Computed values

[DD-PBE0 on HSE06 geometries] monoclinic zirconia (P2_1/c), H_i–La_Zr center, charge +1, spin 1/2, about C1 symmetry, nucleus: Zr with 7 O at 2.03 to 2.45 Å, 2.06 Å from the atom with the most spin (remark: a lower, rearranged state exists): ⁹¹Zr quadrupole coupling constant C_Q = 29.5 MHz, spin density integrated over the atom's Voronoi cell = -0.015 electrons
[DD-PBE0 on HSE06 geometries] polar orthorhombic hafnium oxide (Pca2_1), Zr_Hf–Y_Hf center, charge 0, spin 1/2, about C1 symmetry, nucleus: Zr with 7 O at 2.04 to 2.25 Å, part of the defect, 4.38 Å from the atom with the most spin (remark: the electron may be partly the host's own; the sign means little, as η is near 1): ⁹¹Zr quadrupole coupling constant C_Q = -16.8 MHz
[PBEsol on HSE06 geometries] HZO (HfZrO4) (Pc), W_Hf–F_O center, polar orthorhombic phase, Hf and Zr in alternate (001) planes, charge 0, spin 3/2, on the O site with 2 Hf and 1 Zr at a mean 2.11 Å, about C1 symmetry, nucleus: Zr with 7 O at 2.04 to 2.25 Å, 3.35 Å from the atom with the most spin (remark: not checked against measurements): ⁹¹Zr quadrupole coupling constant C_Q = 16.0 MHz
[r2SCAN on HSE06 geometries] zirconium silicate (ZrSiO4) (I4_1/amd), N_O–N_O center, charge -1, spin 1/2, about C1 symmetry, nucleus: Zr with 7 O at 2.13 to 2.30 Å and 1 N at 2.16 Å, 2.16 Å from the atom with the most spin (remark: this charge is never the stable one; the sign means little, as η is near 1): ⁹¹Zr quadrupole coupling constant C_Q = -29.3 MHz